crystal & symmetry & method & calculated E$_{onset}$ − E$_{g}$ [eV] & direct absorption edge (α = 10 μm⁻¹) [eV] & direct contribution to the absorption coefficient at 589 nm [per μm] & ideal solar conversion efficiency of a 0.5 micron thick PV cell without phonon-assisted absorption [%] \\
\hline
YAs$_{3}$S$_{6}$ & P2$_{1}$/m & r²SCAN+rVV10 shifted to the HSE06 gap & 0.49 & 2.42 & 4.0 & 20.6 \\
Cs2TiI2Cl4 & I4/mmm & r²SCAN+rVV10 shifted to the HSE06 gap & 0.12 & 2.68 & 0.00 & 12.5 \\
SrSb2S4 & Cmcm & r²SCAN+rVV10 shifted to the HSE06 gap & 0.27 & 1.66 & 32 & 19.9 \\
Sr$_{2}$HgSbAs & Cmc2$_{1}$ & r²SCAN shifted to the HSE06 gap with spin–orbit coupling & 0.03 & 1.64 & 15 & 8.6 \\
Mg$_{2}$SiTe$_{4}$ & I$\bar{4}$2m & r²SCAN+rVV10 shifted to the HSE06 gap & 0.55 & 2.94 & 0.00 & 5.5 \\
Li2VTeO6 & Pnn2 & r²SCAN shifted to the HSE06 gap & 0.06 & 2.96 & 0.00 & 9.2 \\
Li$_{4}$Y$_{3}$NpSe$_{8}$ & R$\bar{3}$m & r²SCAN shifted to the HSE06 gap & 0.06 & 3.90 & 2.7 & 24.2 \\
KLi$_{2}$Bi$_{3}$S$_{6}$ & C2/m & r²SCAN shifted to the HSE06 gap & 0.57 & 3.08 & 0.00 & 11.4 \\